Simulation summary

According to rev-vdW-DF2, CH2CH adsorbed on N-terminated ε-TaN(10-11) has a smallest bond length between C of the adsorbate and Ta of the surface of 2.18 angstrom, a smallest bond length between H of the adsorbate and Ta of the surface of 2.12 angstrom, a maximum C–H bond distance in the adsorbate of 1.15 angstrom and a d_C–C of the adsorbed species of 1.48 angstrom.